Computed values

Crystal; Symmetry; Case; Theory; Remark; Result
alpha-GaN; -; (Sn(Ga)–Fe(Ga)) defect complex, charge +1, spin 5/2, about Cs symmetry, nucleus: Ga with 4 N at 1.92 to 1.97 Å, 3.23 Å from the atom with the most spin, mean of 2 alike; HSE06; the isotropic part lacks core polarization; "principal ⁶⁹Ga hyperfine value (smallest in size) 5.55 MHz; principal ⁶⁹Ga hyperfine value (middle in size) 6.27 MHz; principal ⁶⁹Ga hyperfine value (largest in size) 9.12 MHz"
amorphous In2O3; -; "O atom (neighbours In at 2.13 Å (which has 6 O), In at 2.17 Å (6 O), In at 2.21 Å (5 O), In at 2.31 Å (6 O); 2.37 Å from the defect) at an O vacancy holding one H (charge +1; as H on metal; the missing O was bonded to 4 In; nearest metals In at 2.0 Å, In at 2.4 Å, In at 2.5 Å, In at 2.6 Å and In at 3.4 Å)"; LAK ΔSCF on r2SCAN geometries; "not checked against measurements; a learned potential made the glass; without the cell's charged background, about 0.2 eV higher per unit of positive charge"; core-level O 1s binding-energy shift (relative to its element's mean in the defect-free film) 0.07 eV
gaseous ZnMeI; -; name: iodo(methyl)zinc; binary-encounter-Bethe (BEB) theory on G0W0 levels//ωB97X-D3(BJ); not checked against measurements; "total electron-impact ionization cross section at 70 eV 11.7 Å²; total electron-impact ionization cross section at 100 eV 11.1 Å²; total electron-impact ionization cross section at 200 eV 8.78 Å²; total electron-impact ionization cross section at 500 eV 5.34 Å²; total electron-impact ionization cross section at 1000 eV 3.34 Å²"
gaseous ZnCpCl; -; name: chloro(cyclopentadienyl)zinc; G0W0@ωB97X-D3(BJ)//ωB97X-D3(BJ); -; binding energy of occupied level 1 (counted from the highest, with levels of like energy grouped) 9.2 eV
reaction Ru(acac)2(CO)2* → Ru(acac)(CO)2* + acac* on Ru(10-11); -; acac: acetylacetonate; RPBE//rev-vdW-DF2; this method puts whole depositions too far uphill; reaction energy (each species adsorbed separately) -1.61 eV
4H-SiC; P63mc; vanadium (V, which isn't a vacancy) on Si's site, 4H polytype, charge -1, spin 1, on the quasi-cubic site of Si, about C3v symmetry, nucleus: Si with 4 C at 1.85 to 1.91 Å, 3.14 Å from the atom with the most spin, mean of 3 alike; PBEsol on HSE06 geometries; the isotropic part lacks core polarization; "isotropic ²⁹Si hyperfine coupling a -19.3 MHz; axial ²⁹Si hyperfine coupling b (A∥ = a + 2b) -0.83 MHz"
Zn2SnO4; P4122; Ba on Sn's site; DD-RSH-CAM; "the carriers may be the host's own; a charge may not be stable; a further charge may be stable"; highest stable charge 4 e
GeTe; R3m; polar rhombohedral structure, in tension along [2-1-10], other stresses relaxed; r²SCAN; past the first instability in r2SCAN; "transverse strain (along [01-10], at 20% tensile strain) -7.8 %; transverse strain (along [01-10], at 22.5% tensile strain) -9.8 %; transverse strain (along [01-10], at 25% tensile strain) -11.6 %; transverse strain (along [01-10], at 27.5% tensile strain) -13.7 %"